DFT results

TaNiTe2 (Pmna); HSE06 hybrid DFT; calculated band gap 0.00 eV
La<sub>2</sub>PdZrS<sub>5</sub> (#36); HSE06 hybrid DFT; calculated band gap 0.22 eV
Sc<sub>2</sub>Te (#139); HSE06 hybrid DFT; calculated band gap 0.00 eV
YIr<sub>3</sub>Cu<sub>2</sub> (#191); r2SCAN meta-GGA; calculated band gap 0.00 eV
LiMoFeAl (#216); HSE06 hybrid DFT; calculated band gap 0.00 eV
Sb(TeO<sub>3</sub>)Cl (#62); HSE06 hybrid DFT; calculated band gap 4.48 eV
Y<sub>3</sub>SbS<sub>2</sub> (#164); HSE06 hybrid DFT; calculated band gap 0.00 eV
NiIrCuSn (#216); HSE06 hybrid DFT; calculated band gap 0.00 eV
GdPuH<sub>2</sub>I<sub>4</sub> (#187); HSE06 hybrid DFT; calculated band gap 2.78 eV
Rb<sub>3</sub>Pr<sub>2</sub>SmO<sub>6</sub> (#12); r2SCAN meta-GGA (remark: 4f levels left out); calculated band gap 3.83 eV
CdGe<sub>2</sub>O<sub>5</sub> (#2); HSE06 hybrid DFT; calculated band gap 3.61 eV
C<sub>11</sub>H<sub>16</sub>O<sub>2</sub> (#4); HSE06 hybrid DFT; calculated band gap 4.81 eV
CaPd<sub>2</sub>In<sub>5</sub> (#71); r2SCAN meta-GGA; calculated band gap 0.00 eV
AlTiN<sub>2</sub> (#123); r2SCAN meta-GGA; calculated band gap 0.00 eV
PbTe3 (Im-3m); HSE06 hybrid DFT; calculated band gap 0.00 eV
C<sub>14</sub>H<sub>12</sub>F<sub>2</sub>MgO<sub>6</sub> (#14); HSE06 hybrid DFT; calculated band gap 4.85 eV